Simulation summary

Al$_2$PAs (C2/m, no. 12), neutral arsenic-site vacancy, pure-element reservoirs, 32-atom supercell by OFR2 (remark: doubtful: it includes the strain energy of another functional's geometry) → ΔE$_f$ 1.52 eV
Pt$_8$PdAl$_2$ (C2/m, no. 12), (001) surface plane, 5.9 Å thick by DFT (PBEsol) → WF 5.01 eV
YIr2P2, (100) film, about 8 Å thick (on the ordered crystal's own axes), with Pt for the outermost Ir by HISS → calculated bandgap 0.00 eV
InAlAsSb (R3m), neutral Al vacancy, 28-atom cell, from the pure elements by optB88-vdW (remark: doubtful: it includes the strain energy of another functional's geometry) → ΔE$_f$ 2.70 eV
Ba$_3$Hf$_2$O$_7$ (I4/mmm, no. 139), vanadium dopant on a hafnium site, 1 in every 4 substituted by RS-DDH (remark: doubtful) → calculated maximum gap around the Fermi energy 3.409 eV, total spin magnetic moment of the cell 1 μ_B
LaCoPdSb$_2$ (Cmme, no. 67), nickel dopant on a cobalt site, 1 in every 6 substituted by HSE06 hybrid DFT → electronic density of states near the Fermi level (within about 0.4 eV) 0.319 states/eV per atom
Rh$_2$CoAl$_3$ (P4/mmm, no. 123) by MACE-MPA-0 (machine-learned potential) → ΔE$_f$ -0.93 eV/atom
Mg$_6$Pd$_5$Sn (Immm, no. 71) by PET-OMAD-S (machine-learned potential) (remark: doubtful: it relaxed to a cell whose proportions differ from the given one's by over 8%) → G$_H$ 28.10 GPa, VRH Young's modulus 76.27 GPa, ν$_{VRH}$ 0.357, polycrystalline P-wave velocity 4.354 km s⁻¹, v$_t$ (polycrystal) 2.052 km s⁻¹, elastic-constant Debye temperature T$_D$ 270.0 K
Fe$_4$Ge, (110) surface slab, ca. 9 Å thick, outermost iron exchanged for osmium by r2SCAN meta-GGA → calculated bandgap 0.00 eV
Cd$_2$STe (Pmc2$_1$, no. 26), (010) surface plane, 22.5 Å thick by HSE06 hybrid DFT → calculated E$_g$^dir 1.427 eV
Ca2Cu2Sn (C2/c) by r²SCAN+rVV10 → ΔE$_f$ -0.39 eV/atom
RuAl2 (I4/mmm), Hf substituting for Ru, 1 in 9 by MACE-MPA-0+D3(BJ) (machine-learned potential) → ΔE$_{sub}$ 2.44 eV
AgHgPS4 (Pc), neutral P-on-Hg antisite, 28-atom cell, from the pure elements by MACE-MPA-0 (machine-learned potential) → ΔE$_f$ 1.54 eV
Ca$_8$Bi$_5$S (I$\bar{4}$, no. 82), neutral calcium-site vacancy (9-fold site), 28-atom host supercell by DFT (PBEsol) → electronic density of states near the Fermi level (within about 0.4 eV) 0.149 states/eV per atom
Zr$_2$TiGa$_2$ (C2/m, no. 12), scandium dopant on a titanium site, 1 in every 7 substituted by r²SCAN+SOC (remark: doubtful: it includes the strain energy of another functional's geometry) → ΔE$_{sub}$ 0.04 eV
Zr$_4$AgZn (P4/mmm, no. 123) by r2SCAN meta-GGA → unit-cell parameter a 3.278 Å, cell parameter along the c axis 11.63 Å
cubic BaFeO$_3$, potassium dopant on a barium site, 1 in every 8 substituted by HSE06 hybrid DFT → total spin magnetic moment of the cell 31 μ_B, largest single-site spin moment (m$_{max}$) 3.672 μ_B
FeN$_4$ (P$\bar{1}$, no. 2), (110) surface plane, 3.6 Å thick by PBEsol+SOC → WF 5.05 eV
ScGaAl$_8$N$_{10}$ (C2/m, no. 12) by HSE06 hybrid DFT → mass density 4.512 g cm⁻³, average nearest-neighbour interatomic distance 2.006 Å, unit-cell parameter a 5.021 Å, lattice parameter b 14.57 Å, cell parameter along the c axis 5.021 Å, angle between the a and c axes of the conventional cell 109.4 degrees
orthorhombic LaTaO$_4$, tellurium dopant on a tantalum site, 1 in every 4 substituted by r2SCAN meta-GGA → total spin magnetic moment of the cell 1 μ_B, largest single-site spin moment (m$_{max}$) 0.182 μ_B
epsilon-InSe, titanium dopant on an indium site (site 2 of 2), 1 in every 16 substituted by r²SCAN+rVV10 → total spin magnetic moment of the cell 1 μ_B, largest single-site spin moment (m$_{max}$) 0.816 μ_B
Mn$_2$Fe$_3$Ni$_2$ (C2/m, no. 12), (100) surface plane, 14.8 Å thick by DFT (PBEsol) (remark: not the ground state; doubtful) → γ$_{surf}$ 3.05 J m⁻²
rock-salt ZrC, sulfur dopant on a carbon site, 1 in every 16 substituted by DFT (PBEsol) (remark: doubtful) → ΔE$_{sub}$ -1.45 eV
Pd$_5$Ni$_2$ (I4/mmm, no. 139), aluminum dopant on a nickel site, 1 in every 10 substituted by DFT (PBEsol) → unit-cell parameter a 2.701 Å, cell parameter along the c axis 25.87 Å, average of the 12 shortest interatomic distances from the doping site 2.574 Å, volumetric strain based on volume per atom 0.390 %